Relaxed structures from a DFT study of these cases:
- Ir in place of one Si atom in the top plane of the Si-terminated NiSi2(111) surface
- Ir in place of one Si atom 1.4 Å below the Si-terminated NiSi2(111) surface
- Ir in place of one Si atom 3.0 Å below the Si-terminated NiSi2(111) surface
- Ir in place of one Si atom 4.6 Å below the Si-terminated NiSi2(111) surface

They can include metastable forms, forms that only their symmetry keeps from distorting, and reference structures, such as a clean host or a free molecule. Many lattices were held, and may come from another functional. Learned potentials proposed many of the starting structures, and made any amorphous part.

A slab (1 Ir, 16 Ni and 31 Si atoms), relaxed in rev-vdW-DF2 with the first 16 atoms held:
48
Lattice="7.6835 0 0 -3.8417 6.6541 0 0 0 24.5" pbc="T T F"
Si 0 2.218 5.5
Si 3.842 2.218 5.5
Si -1.921 5.545 5.5
Si 1.921 5.545 5.5
Ni 1.921 1.109 6.284
Ni 5.763 1.109 6.284
Ni 0 4.436 6.284
Ni 3.842 4.436 6.284
Si 0 0 7.068
Si 3.842 0 7.068
Si -1.921 3.327 7.068
Si 1.921 3.327 7.068
Si 1.921 1.109 8.637
Si 5.763 1.109 8.637
Si 0 4.436 8.637
Si 3.842 4.436 8.637
Ni 0 0 9.38
Ni -1.912 3.332 9.439
Ni 1.912 3.332 9.439
Ni 0 6.644 9.439
Si 3.842 2.218 10.18
Si 0 2.211 10.254
Si -1.927 5.548 10.254
Si 1.927 5.548 10.254
Si 0 0 11.684
Si -1.894 3.342 11.814
Si 1.895 3.342 11.814
Si 0 6.624 11.814
Ni 3.842 2.218 12.451
Ni 0 2.226 12.611
Ni -1.913 5.541 12.611
Ni 1.914 5.541 12.611
Si 2.041 1.178 13.345
Si 5.643 1.178 13.345
Si 3.842 4.297 13.346
Si 0 4.436 13.496
Ir -3.841 6.653 14.174
Si 3.843 2.218 14.929
Si 0.001 2.287 15.196
Si -1.86 5.511 15.197
Si 1.862 5.511 15.198
Ni 1.981 1.143 15.635
Ni 5.705 1.144 15.635
Ni 3.843 4.367 15.636
Ni 0.001 4.436 15.787
Si 3.843 0.047 16.521
Si 1.962 3.303 16.522
Si 5.723 3.304 16.522

A slab (1 Ir, 16 Ni and 31 Si atoms), relaxed in rev-vdW-DF2 with the first 16 atoms held:
48
Lattice="7.6835 0 0 -3.8417 6.6541 0 0 0 24.5" pbc="T T F"
Si 0 2.218 5.5
Si 3.842 2.218 5.5
Si -1.921 5.545 5.5
Si 1.921 5.545 5.5
Ni 1.921 1.109 6.284
Ni 5.763 1.109 6.284
Ni 0 4.436 6.284
Ni 3.842 4.436 6.284
Si 0 0 7.068
Si 3.842 0 7.068
Si -1.921 3.327 7.068
Si 1.921 3.327 7.068
Si 1.921 1.109 8.637
Si 5.763 1.109 8.637
Si 0 4.436 8.637
Si 3.842 4.436 8.637
Ni 0.022 0.013 9.412
Ni 3.819 0.013 9.412
Ni -1.921 3.327 9.408
Ni 1.921 3.301 9.412
Si 1.921 5.545 10.126
Si -0.017 2.228 10.283
Si 3.859 2.228 10.283
Si -1.921 5.525 10.283
Si 0.022 0.012 11.795
Si 3.82 0.012 11.795
Si -1.921 3.327 11.839
Si 1.921 3.302 11.795
Ni 1.921 5.545 12.32
Ni -0.016 2.227 12.631
Ni 3.858 2.227 12.631
Ni -1.921 5.526 12.631
Si 1.921 1.108 13.357
Si 5.762 0.992 13.516
Si 0.101 4.494 13.516
Si 3.74 4.494 13.516
Ir 1.92 5.545 14.877
Si -0.034 2.237 15.011
Si 3.875 2.237 15.011
Si -1.921 5.506 15.011
Ni 1.92 1.109 15.614
Ni 5.762 1.244 15.9
Ni -0.118 4.368 15.9
Ni 3.958 4.368 15.899
Si 1.92 3.379 16.293
Si 0.044 6.628 16.292
Si 3.796 6.628 16.292
Si 5.762 3.327 16.707

A slab (1 Ir, 16 Ni and 31 Si atoms), relaxed in rev-vdW-DF2 with the first 16 atoms held:
48
Lattice="7.6835 0 0 -3.8417 6.6541 0 0 0 24.5" pbc="T T F"
Si 0 2.218 5.5
Si 3.842 2.218 5.5
Si -1.921 5.545 5.5
Si 1.921 5.545 5.5
Ni 1.921 1.109 6.284
Ni 5.763 1.109 6.284
Ni 0 4.436 6.284
Ni 3.842 4.436 6.284
Si 0 0 7.068
Si 3.842 0 7.068
Si -1.921 3.327 7.068
Si 1.921 3.327 7.068
Si 1.921 1.109 8.637
Si 5.763 1.109 8.637
Si 0 4.436 8.637
Si 3.842 4.436 8.637
Ni 0 0 9.356
Ni -1.919 3.328 9.423
Ni 1.919 3.328 9.423
Ni 0 6.652 9.423
Si 0 2.213 10.191
Si -1.925 5.548 10.191
Si 1.925 5.548 10.191
Si 3.842 2.218 10.282
Si 7.683 0 11.692
Si -1.838 3.375 11.882
Si 1.837 3.375 11.882
Si -0.001 6.559 11.882
Ni 0 2.086 12.46
Ni -2.035 5.612 12.46
Ni 2.034 5.611 12.46
Ni 3.842 2.218 12.584
Si 1.908 1.102 13.33
Si 5.775 1.102 13.33
Si 3.841 4.451 13.33
Ir -0.001 4.436 13.526
Si 3.841 2.218 14.944
Si 0 2.345 14.875
Si -1.812 5.482 14.875
Si 1.81 5.482 14.875
Ni 1.923 1.111 15.628
Ni 5.76 1.111 15.628
Ni 3.841 4.434 15.628
Ni 0 4.437 16.148
Si -0.001 0 16.232
Si 3.841 0.056 16.439
Si 1.969 3.299 16.439
Si 5.714 3.3 16.439

A slab (1 Ir, 16 Ni and 31 Si atoms), relaxed in rev-vdW-DF2 with the first 16 atoms held:
48
Lattice="7.6835 0 0 -3.8417 6.6541 0 0 0 24.5" pbc="T T F"
Si 0 2.218 5.5
Si 3.842 2.218 5.5
Si -1.921 5.545 5.5
Si 1.921 5.545 5.5
Ni 1.921 1.109 6.284
Ni 5.763 1.109 6.284
Ni 0 4.436 6.284
Ni 3.842 4.436 6.284
Si 0 0 7.068
Si 3.842 0 7.068
Si -1.921 3.327 7.068
Si 1.921 3.327 7.068
Si 1.921 1.109 8.637
Si 5.763 1.109 8.637
Si 0 4.436 8.637
Si 3.842 4.436 8.637
Ni 0 0 9.249
Ni -1.913 3.332 9.443
Ni 1.913 3.332 9.443
Ni 0 6.644 9.443
Si 3.842 2.218 10.235
Si 0 2.116 10.391
Si -2.009 5.596 10.391
Si 2.009 5.596 10.391
Ir 0 0 11.773
Si -1.906 3.335 11.805
Si 1.906 3.336 11.805
Si 0 6.636 11.805
Ni 3.842 2.218 12.553
Ni 0 2.407 12.752
Ni -1.756 5.45 12.753
Ni 1.757 5.45 12.753
Si 1.825 1.053 13.286
Si 5.859 1.053 13.286
Si 3.842 4.547 13.286
Si 0 4.435 13.654
Si 3.842 2.217 14.897
Si 0.001 2.257 15.065
Si -1.885 5.524 15.065
Si 1.886 5.524 15.065
Ni 1.929 1.112 15.66
Ni 5.756 1.112 15.66
Ni 3.842 4.427 15.661
Ni 0.001 4.434 15.981
Si 0 -0.001 16.404
Si 3.842 0.054 16.476
Si 1.97 3.298 16.476
Si 5.715 3.298 16.476
